{"formula": "amorphous In-Ga oxide (In:Ga = 1:5)", "case": "O atom (bonded to 3 Ga; 3.06 Å from the defect) at an O vacancy holding one H (charge +1; as H on metal; the missing O was bonded to 3 Ga; nearest metals Ga at 1.9 Å, Ga at 2.1 Å, Ga at 2.4 Å, Ga at 3.4 Å and Ga at 3.6 Å)", "xc": "r2SCAN", "remark": "such values missed their lab check; a learned potential made the glass; includes a lasting rearrangement of the glass", "¹⁷O QCC (C_Q) [MHz]": 6.41, "asymmetry parameter of the nuclear quadrupole interaction": 0.30}
{"formula": "Al2O3 layer on the (0001) surface of GaN", "case": "Ga atom (bonded to 1 O at 1.89 Å and 3 N at 1.94 to 1.96 Å; 2.6 Å from the defect's centre; 0.9 Å into the GaN from the interface at the Ga face (0001) of GaN) at interstitial H (charge -1; 2.7 Å into the GaN from the interface at the Ga face (0001) of GaN) in a stack", "xc": "HSE06", "remark": "one small model of the interface; the glass has partly ordered", "IAO-derived net atomic charge q(Ga) in the ground state [e]": 0.94}
{"formula": "Ca/Nb co-substituted Pca2₁ ZrO2 (Ca on 6.25% of cation sites, Nb on 12.5% of cation sites)", "case": "zero stress, one Zr26Nb4Ca2O64 special quasirandom structure (SQS)", "xc": "LDA", "direction-averaged clamped-strain static permittivity": 26.9, "ε11^S (static, a = long axis)": 22.7, "εb at fixed strain (static)": 30.6, "static dielectric tensor component ε33 at fixed strain, with 3 along the polar axis c": 27.3}
{"formula": "one N atom on free-standing graphene with a V6 pore whose 6 edge carbons are each capped by one H", "xc": "RPBE-D3(0) on r2SCAN+rVV10 geometries", "remark": "r2SCAN+rVV10 missed the one such barrier measured; bonds of the sheet break open; partly strain, at r2SCAN+rVV10's lattice constant", "ΔE‡ for passage through the sheet (from the landing site) [eV]": 0.63, "saddle-point energy for passage through the sheet relative to the isolated atom [eV]": -1.14, "permeation transition-state energy relative to ½ N2 [eV]": 3.89, "relative energy of the penetration transition state, pristine-sheet adatom reference [eV]": -0.48}
{"formula": "In-Zn-O in the amorphous phase (In:Zn at. ratio 5:1)", "case": "O atom (bonded to 3 In and 1 Zn at 2.05 to 2.15 Å), defect-free, melt-quenched sample 7", "xc": "r2SCAN with semicore states", "remark": "such values missed their lab check; a learned potential made the glass", "¹⁷O QCC (C_Q) [MHz]": 2.92}
{"formula": "Zn2SnO4 (P4122) with Al on 3.12% of the Zn sites (7.7×10²⁰ cm⁻³)", "case": "periodic array of neutral dopants, site beside 6 O, at the undoped r2SCAN lattice, no spin-orbit coupling", "xc": "LAK on r2SCAN geometries", "remark": "not checked against measurements", "doped-to-undoped band velocity ratio at the Fermi surface, corrected for supercell band folding": 0.99, "Bloch character of the unfolded band at the Fermi energy [%]": 99, "site-projected band weight on Al (Fermi surface) [%]": 0.4, "band weight on replaced host atom (undoped, at FS) [%]": 0.6}
{"formula": "monoclinic hafnium dioxide", "case": "Al–vacancy defect pair (Al_Hf–V_O), O site with 3 Hf ligands, mean bond length 2.08 Å, net spin moment 1 μB when the charge is +2 and 0 μB when it is +1, metastable geometry at charge +1", "xc": "HSE06", "remark": "such values missed their lab check", "ħω_eff, charge state q = +2, along the +2/+1 configuration coordinate [meV]": 20, "relaxation energy in charge state +1, from the equilibrium geometry of charge state +2 [eV]": 1.65, "Huang-Rhys parameter for charge state +1, from the relaxed geometry of charge state +2": 49, "ħω_eff, charge state q = +1, along the +2/+1 configuration coordinate [meV]": 30, "free-to-bound emission linewidth at 0 K (electron capture in charge state +2) [eV]": 0.50}
{"formula": "α-cristobalite SiO2(101) with 4.9 single silanols per nm²", "case": "band of the Mo-N stretch of N bonded to two C and Mo (3 modes per cell) at the reacting site after the step O-H* + Mo(NMe2)4 → O-Mo(NMe2)3* + HNMe2, 1.6 nm² cell", "xc": "r2SCAN+rVV10", "remark": "such values missed their lab check in r2SCAN+rVV10; the product may have lower forms; less sure, as it couples to atoms that were held", "ν̃_harm of the band's lowest-wavenumber component [cm^-1]": 537, "ν̃_harm of the band's highest-wavenumber component [cm^-1]": 585, "vibrational wavenumber (harmonic, probing field normal to the surface) [cm^-1]": 558, "harmonic vibrational wavenumber for polarisation in the surface plane [cm^-1]": 547}
{"formula": "gas-phase ligand exchange Rh(EtCp)(CO)2 + Al(CH3)3 → Rh(CH3)(CO)2 + Al(EtCp)(CH3)2", "xc": "PBE0-D3(BJ) on a saddle from the learned potential OrbMol-v2", "remark": "not checked against measurements; DFT didn't confirm this saddle", "electronic energy of the transition structure in step 2 of the 2-step singlet mechanism referenced to the isolated reactants [kJ/mol]": 25.2}
{"formula": "beta-Ga2O3", "sg": "C2/m", "case": "Ir on Ga's site, on the Ga site with 6 O neighbours at a mean 2.00 Å, net spin 1 μB at charge +1 and 0 μB at charge 0", "xc": "DD-r2SCAN + one-dimensional multiphonon theory with HSE06 coupling", "remark": "other routes probably dominate; such values missed their lab check badly, and real capture can be far faster", "direct non-radiative multiphonon capture cross-section for electrons at 300 K, defect initially in charge state +1 [cm²]": 3e-23}
{"formula": "SiH3SiHSiH3 adsorbed on Si-terminated tetragonal MoSi2(112) precovered with 3.6 (Cp) per nm²", "case": "surface cell area 1.65 nm²", "xc": "optB88-vdW//rev-vdW-DF2", "remark": "the same calculation in rev-vdW-DF2 missed its lab check on clean surfaces; the layer rearranges into a higher form than its reference, and a lower one may exist; the search may have missed a lower arrangement of the layer", "ΔE_form (ref. SiH4(g) and H2(g)) [eV]": 0.15}
{"formula": "a single Ti adatom on Ag(111)", "case": "unreacted with the surface", "xc": "RPBE", "remark": "the same calculation in r2SCAN+rVV10 missed its lab check", "binding energy relative to the free atom (positive = bound) [eV]": 2.15}
{"formula": "sapphire (aluminium oxide)", "case": "C–Si defect pair (C_O–Si_Al), charge +2, C1 symmetry, local vibrational mode: the only one, shared by the defect's C and Si", "xc": "r2SCAN", "remark": "its lab check passed, but had no case like this", "Δω_harm (¹²C→¹³C at defect C) [cm^-1]": -23.2, "change in harmonic wavenumber when the defect's silicon-28 atom is replaced by silicon-30 [cm^-1]": -5.2}
{"formula": "the gas-phase silylation SiH2I2 + SiHCl3 → SiHI2SiCl3 + H2", "xc": "CCSD(T)//ωB97X-D3(BJ)", "remark": "not checked against measurements", "reaction enthalpy ΔHr (298 K) [kJ/mol]": 5.5}
{"formula": "N vacancy near the interface of a SiO2 layer on the polar faces of GaN", "case": "5.9 Å inside GaN from its N-polar (000-1) interface with SiO2 (interface 2), bonded to 4 Ga", "xc": "r2SCAN", "remark": "one site in one model; one charge is only metastable; not converged with the cell's size; the same calculation in HSE06 missed its lab check", "defect transition level (+3/+2) above EV of GaN [eV]": -0.02, "defect transition level (+3/+1) above EV of GaN [eV]": -0.04}
{"formula": "CF3(ads) → CF2(ads) + F(ads) on the Rh(100) surface", "xc": "RPBE//rev-vdW-DF2", "barrier height from the adsorbed reactant to the transition state [eV]": 0.41}
{"formula": "intralayer Ti interstitial in free-standing monolayer TiS3", "xc": "HSE06", "remark": "depends on the cell's size; the same atoms are lower as another defect; a charge is only barely stable; such values missed their lab check", "(+2/+1) defect level above the top of the valence band [eV]": 0.14, "(+2/+1) defect level below the bottom of the conduction band [eV]": 0.96, "(+2/+1) transition level referenced to vacuum [eV]": -5.63}
{"formula": "gas-phase oxygen transfer Rh(MeCp) + N2O → RhO(MeCp) + N2", "xc": "transition-state theory with Eckart tunneling on ωB97M-V//ωB97X-D3(BJ)", "remark": "this method missed its lab check on rates; needs a change of spin, so may be far slower; overstated, as the saddle lies below the reactants; a far lower saddle may exist", "log10 k_HPL (triplet pathway, T = 100 °C, k in cm³/molecule/s)": -9.5, "log10 k_HPL (triplet pathway, T = 200 °C, k in cm³/molecule/s)": -10.0, "log10 k_HPL (triplet pathway, T = 300 °C, k in cm³/molecule/s)": -10.6, "log10 k_HPL (triplet pathway, T = 400 °C, k in cm³/molecule/s)": -11.0}
{"formula": "one Si guest atom on suspended monolayer graphene with a V2 vacancy in which the 4 rim carbons are replaced by N", "case": "at the landing position", "xc": "r2SCAN+rVV10", "absolute height relative to the sheet midplane [angstrom]": 0.46, "q_Bader(Si) [e]": 2.26, "magnetic moment in the PAW sphere of Si [μ_B]": 0.22, "minimum guest-to-sheet silicon–nitrogen distance r_min [angstrom]": 1.89, "displacement of the most displaced sheet atom [angstrom]": 0.24}
{"formula": "Ga-Zn-O in the amorphous phase (Ga:Zn at. ratio 5:1)", "case": "Ga atom (bonded to 5 O at 1.87 to 1.99 Å), defect-free, melt-quenched sample 5", "xc": "r2SCAN with semicore states", "remark": "such values missed their lab check; a learned potential made the glass", "⁷¹Ga quadrupolar coupling constant C_Q [MHz]": 23.5}
{"formula": "hydrogen-passivated Si(100)-2×1 surface with one hydrogen atom on each dimer atom", "case": "etch step (*Si)2(*SiH)SiH → the surface without it + SiH2(g) (SiH2 leaving, with its neighbour's H), 1.18 nm² surface cell", "xc": "HSE06-D3(BJ)//r2SCAN+rVV10", "remark": "for the first to leave a perfect terrace; its k-points omit Γ, so the gap may be too wide", "theoretical thin-slab E_gap incl. surface states after reaction and desorption of any volatile product [eV]": 1.08, "E_HOMO of the reacted slab (E_vac = 0, any gas product removed) [eV]": -5.36, "lowest unoccupied energy level of the slab relative to vacuum after the reaction step and removal of any gaseous product [eV]": -4.28}
{"formula": "the reaction Si3H8* → SiH3SiH2* + SiH3* on Si-terminated MnP-type RhSi(011) (axes b < a < c) precovered with 4.4 PF3 per nm²", "case": "1.58 nm² cell", "xc": "harmonic transition-state theory on r2SCAN+rVV10//rev-vdW-DF2", "remark": "the same calculation in rev-vdW-DF2 missed its lab check on clean surfaces' barriers; it may split as it lands; only an estimate, as no saddle converged", "log10 of the rate constant of the forward reaction in s⁻¹ at 200 °C": 4.7, "log10 of the rate constant of the forward reaction in s⁻¹ at 300 °C": 5.9, "log10 of the rate constant of the forward reaction in s⁻¹ at 400 °C": 6.7}
{"formula": "gas-phase dissociation SbMe2(NEtMe)⁺ → SbMe2⁺ + NEtMe", "xc": "ωB97M-V//ωB97X-D3(BJ)", "remark": "not checked against measurements", "energy change on dissociation at 0 K [eV]": 2.50}
{"formula": "bare wurtzite ZnO(10-10)", "case": "reaction Ta(NMe2)5 → Ta(NMe2)4* + NMe2* (dissociative adsorption), 1.34 nm² cell", "xc": "r2SCAN+rVV10", "remark": "not checked against measurements; a structure isn't fully relaxed; charge probably enters the slab's conduction band, so it's sensitive to the k-mesh and method", "reaction energy at the most stable site found, from separated reactants to product [eV]": -3.05}
{"formula": "HfZrO4", "sg": "Pc", "case": "Y on Hf's site next to interstitial H, polar orthorhombic phase, Hf and Zr in alternate (001) planes, charge +1, spin 1/2, about C1 symmetry, nucleus: Hf with 7 O at 2.07 to 2.16 Å and 1 H at 2.42 Å, 3.22 Å from the atom with the most spin", "xc": "r2SCAN on HSE06 geometries", "remark": "the isotropic part lacks core polarization", "isotropic component of the ¹⁷⁷Hf hyperfine tensor [MHz]": -5.58, "¹⁷⁷Hf dipolar HFC A_dip (A∥ = A_iso + 2A_dip) [MHz]": -0.15}
{"formula": "niobium disilicide", "sg": "P6222", "case": "cadmium impurity atoms dissolved, rich limits from the elemental reference phases or the onset of spontaneous vacancy formation, neglecting secondary compound phases", "xc": "r2SCAN", "remark": "not checked against measurements", "equilibrium Ea for interstitial diffusion from the ground-state site, Nb-rich [eV]": 5.15, "equilibrium Ea for interstitial diffusion from the ground-state site, Si-rich [eV]": 4.35}
{"formula": "fluorinated anatase TiO2(101), with 5.2 terminal F and 5.2 bridging F per nm²", "case": "recoil ejection of TiF from the surface, single trajectory, E_recoil = 24.8 eV, TiF with its bridging ligands kicked collectively along the outward normal, 5 Ti–O + 1 F–Ti bonds to the surface, Ti depth 2.80 Å below the top atom, cell area 1.16 nm², 0 K, leaving fragment = kicked atoms + ligands still attached − any lost", "xc": "r2SCAN molecular dynamics", "fragment magnetic moment from atomic-sphere integration, t = 58.51 fs [μ_B]": 0.00, "fragment magnetic moment from atomic-sphere integration, t = 73.94 fs [μ_B]": 0.00, "fragment magnetic moment from atomic-sphere integration, t = 89.27 fs [μ_B]": 0.36, "fragment magnetic moment from atomic-sphere integration, t = 109.56 fs [μ_B]": 0.28, "fragment magnetic moment from atomic-sphere integration, t = 130.07 fs [μ_B]": 0.15}
{"formula": "N occupying the oxygen site in a-InGaZnO4", "case": "in place of O that was bonded to Ga at 1.88 and 1.96 Å, Zn at 2.08 Å and In at 2.28 Å, Fermi energy at the conduction band edge, with respect to ½N2 and ½O2", "xc": "r2SCAN", "remark": "a learned potential made the glass; not checked against measurements, and a related check on crystals missed; one site in one model; includes a lasting rearrangement of the glass", "E^f (q = +1) [eV]": 4.96}
{"formula": "encounter complex of NiCl2 and H2S en route to the oxidative-addition product NiH(SH)Cl2 in the gas phase", "case": "triplet state", "xc": "PBE0-D3(BJ)//ωB97X-D3(BJ)", "remark": "not checked against measurements", "enthalpy minus the summed enthalpies of the isolated reactants, all at 298 K [kJ/mol]": -74.6}
{"formula": "zircon-type hafnium orthosilicate", "case": "Re substitutional on Hf (Re_Hf)", "xc": "r2SCAN with HSE06 band edges", "q_max (stable charge states) [e]": 3}
{"formula": "the reaction Al(hfac)Cl* → AlCl* + hfac* on Al/Cu-terminated θ-CuAl2(101)", "case": "hfac: hexafluoroacetylacetonate", "xc": "optB88-vdW//rev-vdW-DF2", "remark": "the same calculation in rev-vdW-DF2 missed its lab check; the saddle has no imaginary mode on a rigid slab", "barrier height from the adsorbed reactant to the transition state [eV]": 1.51}
{"formula": "isolated W adatom on Cu(111) whose top layer contains Zr at a fraction of 1/4", "xc": "r2SCAN+rVV10", "remark": "the adatom is metastable, as it's lower once it enters or rearranges the surface; the added element's arrangement is assumed", "distance to the closest Cu atom at the energetically most favorable site [angstrom]": 2.55, "elevation above the unadsorbed surface's outermost atom at the energetically lowest site [angstrom]": 1.35, "Bader charge in the ground-state adsorption site [e]": -0.66, "size of the adatom's Hirshfeld spin moment at its lowest-energy binding site [μ_B]": 0.50}